Simulation summary

1. CoCp adsorbed on Si-terminated CoSi2(111): rev-vdW-DF2 minimum bond length from adsorbed-species cobalt to surface silicon 2.48 Å, d_min(Co_ads-Co_surf) 2.73 Å, longest intra-adsorbate Co-C bond length 2.09 Å, C–C bond length in the adsorbate 1.43 Å